Computed values

With DFT-r2SCAN, we obtain for CsLiIrF6 (P312) a hole mass (in the ab plane) of 41 m_e and a hole mass (along c) of 39 m_e.

Calculations on the sodium bismuth protactinium selenide Na$_3$Bi$_3$PaSe$_8$ (R$\bar{3}$m) with r²SCAN+rVV10 yield a computed band gap of 0.33 eV.

With DFT-r2SCAN, we obtain for the calcium ruthenium platinum nitride Ca$_2$RuPtN (P4/mmm) a permittivity at 633 nm (ε1) of -11 and a permittivity at 633 nm (ε2) of 8.0.

With DFT-r2SCAN, we obtain for the lead technetium fluoride Pb$_2$TcF$_8$ (C2/m) a volume of 16.4 Å³/atom.

Calculations on SrPuO$_2$(SeO$_3$)$_2$ (P$\bar{1}$) with r²SCAN+U yield an energy of formation of -2.04 eV/atom.

With DFT-r2SCAN, we obtain for the calcium bismuth oxide Ca$_2$Bi$_2$O$_5$ (P2$_1$/c) a mean electron mass of 1.00 m_e.

Calculations on the Mg-Zr-Rh compound Mg$_2$Zr$_2$Rh$_3$ (R$\bar{3}$m) with DFT-r2SCAN yield an electrons per atom (filled shells, Zr 4d) of 3.0, a band centre from the Fermi level (filled shells, Zr 4d) of -2.66 eV, an electrons per atom (filled shells, Rh 4d) of 8.5 and a band centre from the Fermi level (filled shells, Rh 4d) of -2.72 eV.

Calculations on the Ba-Bi compound BaBi$_5$ (Cmmm) with r²SCAN+rVV10 yield a mean Bader basin volume (Ba) of 28.3 Å³ and a mean Bader basin volume (Bi) of 34.6 Å³.

With DFT-r2SCAN, we obtain for V$_4$SiC$_2$As (P$\bar{6}$m2) a quadrupole coupling size (As) of 82.0 MHz and a highest NQR line (As) of 41.0 MHz.

Calculations on the Zr-Co-Cu compound ZrCo$_2$Cu (P4/mmm) with DFT-r2SCAN yield a mean interband ε2 from 800 to 2500 nm of 26.

Calculations on Co2Mn3S8 (C2/m) with DFT-HSE06 yield a computed band gap of 1.12 eV.

Calculations on the potassium scandium neptunium oxide K$_2$ScNp$_3$O$_{12}$ (C2/m) with r²SCAN+U yield an electrons per atom (filled shells, Np 5f) of 3.5, a band centre from the valence band top (filled shells, Np 5f) of -1.64 eV, an electrons per atom (filled shells, O 2p) of 4.5 and a band centre from the valence band top (filled shells, O 2p) of -2.14 eV.

Calculations on the barium lanthanum neptunium oxide BaLaNpO$_6$ (P$\bar{3}$1c) with DFT-r2SCAN yield a quadrupole coupling size (O) of 1.76 MHz and a highest NQR line (O) of 0.518 MHz.

Calculations on NiPd(BO$_3$)$_2$ (R$\bar{3}$) with r²SCAN+U yield an electrons per atom (filled shells, Ni 3d) of 8.2, a band centre from the valence band top (filled shells, Ni 3d) of -2.49 eV, an electrons per atom (filled shells, Pd 4d) of 7.9, a band centre from the valence band top (filled shells, Pd 4d) of -3.62 eV, an electrons per atom (filled shells, B 2p) of 1.0 and a band centre from the valence band top (filled shells, B 2p) of -5.09 eV.

With r²SCAN+rVV10, we obtain for Ac$_4$N$_2$Te$_2$S (C2/m) an electrons per atom (filled shells, Te 5s) of 1.6, a band centre from the valence band top (filled shells, Te 5s) of -9.96 eV, an electrons per atom (filled shells, Te 5p) of 4.5, a band centre from the valence band top (filled shells, Te 5p) of -1.58 eV, an electrons per atom (filled shells, S 3p) of 4.5 and a band centre from the valence band top (filled shells, S 3p) of -2.92 eV.

With r²SCAN+rVV10, we obtain for Na3AlSb2 (Ibam) an electron density of states mass of 0.89 m_e, an effective density of conduction states at 300 K of 2.1e+19 per cm³, a distance to the next conduction band of 0.81 eV, a hole mass of 0.81 m_e, a hole density of states mass of 1.3 m_e and an effective density of valence states at 300 K of 3.6e+19 per cm³.

With DFT-r2SCAN, we obtain for ordered Mg$_{0.625}$Hg$_{0.375}$ (P6$_3$/mcm) a reflectance (450 nm) of 80 %, a reflectance (550 nm) of 79 %, a reflectance (633 nm) of 79 % and a reflectance (650 nm) of 79 %.

With DFT-r2SCAN, we obtain for D019 MoCo$_3$ a states at the Fermi level per eV per atom of its element (Mo 4d) of 0.43 and a states at the Fermi level per eV per atom of its element (Co 3d) of 0.70.

With DFT-r2SCAN, we obtain for the Ca-Zn compound CaZn$_{12}$ (I4/mmm) a colour CIELAB (L*) of 89, a colour CIELAB (a*) of -1, a colour CIELAB (b*) of -1 and a colour CIELAB (C*) of 1.

With r²SCAN+U+rVV10, we obtain for CrBr2Cl (C2/m) a computed band gap of 2.02 eV.

With r²SCAN+rVV10, we obtain for LiInTeS (Cc) a quadrupole coupling size (In) of 18.8 MHz, a highest NQR line (In) of 3.11 MHz, a field gradient Vzz (Te) of -38.7 ×10²¹ V/m², a field gradient's asymmetry (Te) of 0.53, a field gradient Vzz (S) of -9.65 ×10²¹ V/m² and a field gradient's asymmetry (S) of 0.87.

Calculations on K2Sc2Bi2S (I4/mmm) with r²SCAN+rVV10 yield a mean Bader basin volume (K) of 24.4 Å³, a mean Bader basin volume (Sc) of 12.4 Å³, a mean Bader basin volume (Bi) of 58.1 Å³ and a mean Bader basin volume (S) of 26.6 Å³.

With DFT-r2SCAN, we obtain for the Y-Mg-Zn-Ga compound Y$_2$MgZn$_4$Ga$_3$ (P$\bar{4}$m2) a resistivity times mean free path along worst axis of 22.2 ×10⁻¹⁶ Ω m².

Calculations on Sc4NTe3 (Cmmm) with DFT-r2SCAN yield an elastic constant (C11) of 136 GPa, an elastic constant (C12) of 70.3 GPa, an elastic constant (C13) of 57.4 GPa, an elastic constant (C22) of 106 GPa, an elastic constant (C23) of 35.7 GPa and an elastic constant (C33) of 146 GPa.